DFT results

Q: What does r2SCAN shifted to the HSE06 gap give for Sn₃CdCu₂S₈ in R-3m?
A: The ordinary-ray index of refraction at a wavelength of 589 nm is 3.42 and the refractive index n_c at 589 nm is 2.80.